Simulation summary

multilayer MoS2 (layers: 5, stacking: AbA BcB AbA BaB AbA) (stacking listed bottom to top, anions in uppercase) was studied in rev-vdW-DF2 with spin-orbit coupling (remark: not checked against measurements), where its E_VBM(Γ) − E_vac (top side) equals -5.509 eV, its layer 1 contribution to the VBM (layers counted from the bottom) equals 10 %, its layer 2 contribution to the VBM (layers counted from the bottom) equals 42 %, its layer 3 contribution to the VBM (layers counted from the bottom) equals 34 %, its layer 4 contribution to the VBM (layers counted from the bottom) equals 13 % and its layer 5 contribution to the VBM (layers counted from the bottom) equals 2 %.

an isolated pair of neutral Al and Ir atoms (lowest electronic state found, relative to the separate atoms) was studied in scalar-relativistic Hartree-Fock (remark: not checked against measurements), where its V(r = 0.6 Å) equals 799.7 eV, its V(r = 0.7 Å) equals 473.2 eV and its V(r = 0.8 Å) equals 292.0 eV.

Si (Fd-3m) doped with 0.781 at.% substitutional C (3.9×10²⁰ cm⁻³) (periodic charge-neutral doping, pristine r2SCAN lattice constants, SOC not included) was studied in TASK on r2SCAN geometries (remark: not checked against measurements), where its VBM energy of the doped crystal relative to the pristine VBM, after alignment at the host cores equals 0.000 eV, its spectral weight P_Km(k) of the valence band edge state equals 98 %, its percentage contribution of carbon to the valence band maximum (VBM) equals 0.7 %, its ΔE_CBM (doped minus undoped, host cores aligned) equals -0.007 eV, its fraction of spectral weight preserved at the conduction band edge equals 94 % and its fraction of the conduction band edge state on carbon equals 1.5 %.

the gas-phase dissociation Si(CH2SiMe3)(OMe)3⁺ (in loosely held pieces) → Si(OMe)3⁺ + CH2SiMe3 was studied in ωB97M-V//ωB97X-D3(BJ) (remark: not checked against measurements), where its D(0 K) equals 2.00 eV.

intermetallic NiAl (space group Pm-3m) ((100) biaxial tension, equal in-plane strains, zero out-of-plane normal stress) was studied in DFT-r2SCAN, where its effective elastic constant of the slowest sound wave at a biaxial strain of 4% equals 17.3 GPa and its effective elastic constant of the slowest sound wave at a biaxial strain of 6% equals 11.5 GPa.

the reaction CH3C* + O* → CH2C* + OH* on W(110) was studied in rev-vdW-DF2 (remark: not checked against measurements), where its energy change of the surface reaction, each species adsorbed on its own equals 1.21 eV.

Y-O bond breaking by F⁻(aq) in Y2O3 modeled as an YF2(H2O)-OY(OH)2(H2O) cluster (3 additional explicit waters, etchant concentration 1 mol/L, via initial coordination of the entering group to the metal) was studied in ωB97M-V/C-PCM//B3LYP-D4 (remark: this method missed its lab check; the metal has fewer neighbors than in many solids, so may react far more easily than its film; the metal may hold too few waters; ωB97M-V's barriers on metals are below measured ones; forms with a further bridge, which can be much lower, were left out), where its activation free energy at 25 °C (largest rise from the reactants or any earlier minimum) equals 61.2 kJ mol⁻¹ and its log10 of the pseudo-first-order Eyring rate constant per bond in s⁻¹ at 25 °C and 1 mol/L etchant equals 2.1.

A C atom (in C3H9Si; bonded to 3 H and Si; one of 3 alike) of reacted SiMe3Cl (split into C3H9Si (on O) and Cl (on In)) on pristine bixbyite-type In2O3(111) (coverage 0.56 × 10¹⁴ cm⁻²) was studied in HSE06 ΔSCF on r2SCAN+rVV10 geometries (remark: not checked against measurements; other products may be lower), where its C 1s binding energy shift relative to C bonded to 3 H and one Si in gas-phase SiMe3Cl equals -1.42 eV.

Within ωB97X-D3(BJ), gaseous FeBr(CO)2⁺ (quintet, cation of: bromodicarbonyliron) is found to have a Fe partial atomic charge (Hirshfeld) of 0.51 e, a Br partial atomic charge (Hirshfeld) of -0.06 e, a Hirshfeld partial charge on each coordinated CO of 0.28 e, a Hirshfeld spin population on the Fe atom of 3.56, a Hirshfeld spin population on the Br atom of 0.32 and a ρ_spin per CO ligand (Hirshfeld) of 0.06.

Within DFT-r2SCAN, Mo (space group Im-3m) (under (112)[-1-11] shear, all other stress components relaxed) is found to have an ε_⊥ (normal to the slip plane) at shear strain γ = 19.2% of 0.6 % and an ε_⊥ (normal to the slip plane) at shear strain γ = 21% of 0.8 %.

Within transition-state theory on r2SCAN+rVV10 (no better than guessing on published processes), the initial uptake of HfCl4 after the inhibitor ethanol (100 Pa; a layer with a one-molecule gap in each cell wherever it stays) on pristine TiN(100) against an amorphous SiO2 surface carrying 4.1 OH groups per nm² (precursor pressure of 10 Pa) (remark: this method missed its lab check on sticking probabilities; first steps on ideal surfaces, not a film's selectivity; one patch of a glass that a learned potential made; the slab has a lower form; this approach missed its lab check on selectivity; uptake on TiN(100) is rough) is found to have a log₁₀ of the uptake-rate ratio of TiN(100) to SiO2 at 150 °C of -1.7, a log₁₀ of the uptake-rate ratio of TiN(100) to SiO2 at 250 °C of -2.2 and a log₁₀ of the uptake-rate ratio of TiN(100) to SiO2 at 350 °C of -2.5.

Within B3LYP-D4/C-PCM with no outer waters, aqueous [FeF(OH)(H2O)4]⁺ (octahedral, sextet) is found to have a Fe–F bond distance of 1.859 Å, a Fe–OH distance of 1.854 Å, a shortest Fe–OH2 bond length of 2.125 Å and a maximum Fe–O(water) bond length of 2.181 Å.

the gas-phase reaction SiMe3(SiH3) → SiMe2(SiH3) + Me was studied in ωB97M-V//PBE0-D3(BJ), where its reaction enthalpy for bond cleavage at 298 K equals 376.8 kJ mol⁻¹, its free energy change ΔG for the reaction at 298 K, 1 bar equals 325 kJ mol⁻¹, its free energy change ΔG for the reaction at 500 K, 1 bar equals 290 kJ mol⁻¹ and its free energy change ΔG for the reaction at 700 K, 1 bar equals 255 kJ mol⁻¹.

RuH2(PF3)3 on CO-precovered Ru(0001) (5.7 CO/nm²) (cell cross-section 1.59 nm^2) was studied in rev-vdW-DF2, where its Bader charge on the adsorbate (net) equals -0.30 e, its ΔΦ (after minus before adsorption) equals -0.14 eV and its ω_max of the adsorbate (harmonic) equals 1007 cm-1.

Within DFT-HSE06, Al substituting for In (Al_{In}) in zinc-blende InAs (remark: this method missed its lab check) is found to have a single stable charge state of the dopant of 0.00 e.

gaseous TiCp(NH2)2⁻ (triplet, anion of: diamido(cyclopentadienyl)titanium) was studied in r2SCAN-D4//ωB97X-D3(BJ) (remark: the singlet is spin-contaminated, so the true gap may differ much), where its singlet energy relative to the triplet (without ZPE) equals 0.18 eV.